Simulation summary

C3Si5 (space group R3m, no. 160), (11-20) surface, film 4.8 angstroms in thickness
functional: WC
vacuum work function: 4.62 eV

IrPd2NiGe2 (space group P-4m2, no. 115), (001) surface, film 6.4 angstroms in thickness
functional: DFT-r2SCAN
vacuum work function: 4.71 eV

Pt2GeSi (space group Pmn2_1, no. 31), (100) surface, film 3.6 angstroms in thickness
functional: DFT-PBE
vacuum work function: 4.73 eV

germanium diselenide, neutral V_Ge defect in a sheet, 36-atom simulation cell
functional: DFT-PBE
vacuum work function: 5.66 eV

GeSi4C (space group P3m1, no. 156), (11-20) surface, film 7.3 angstroms in thickness
functional: DFT-PBE
vacuum work function: 4.83 eV

rhombohedral Sb (space group R-3m), (0001) surface, 7.4 Å film
functional: DFT-PBEsol
vacuum work function: 4.32 eV
observed: Sb (A7, R-3m): work function 4.56 eV (photoelectric)

tellurium (space group Pm-3m, no. 221), (001) surface, film 9.6 angstroms in thickness
functional: DFT (LDA)
vacuum work function: 4.70 eV
observed: Te (P3121): work function 4.7 eV (polycrystal, preferred literature value)

full-Heusler LiIrGa2, (110) surface, film 4.3 angstroms in thickness
functional: DFT-PBEsol
vacuum work function: 3.81 eV

Ni3Sn4 (space group C2/m), (001) surface, 10.2 Å film
functional: DFT-PBE
vacuum work function: 4.27 eV

TaAsCl (space group R3m), sheet, 2 layers
functional: rev-vdW-DF2
remark: doubtful
vacuum work function: 5.06 eV

Ag2CuAl (space group Cm, no. 8), (010) surface, film 8.9 angstroms in thickness
functional: DFT-r2SCAN
vacuum work function: 4.02 eV

AuCu3-type YSn3 (space group Pm-3m, no. 221), (111) surface, film 5.4 angstroms in thickness
functional: DFT-PBEsol
remark: doubtful
vacuum work function: 3.99 eV

TaSi (space group P6_3/mmc, no. 194), (0001) surface, film 19.7 angstroms in thickness
functional: DFT (LDA)
vacuum work function: 4.84 eV

3R-MoSSe, ultrathin sheet, 4-layer slab
functional: DFT (LDA)
remark: doubtful
vacuum work function: 3.68 eV

Si5C, (11-20)-oriented film, roughly 7 Å in thickness, a {110} face of the cubic parent, outermost silicon substituted with tin
functional: revPBE
vacuum work function: 4.19 eV

TiBr3, sheet
functional: WC
vacuum work function: 4.91 eV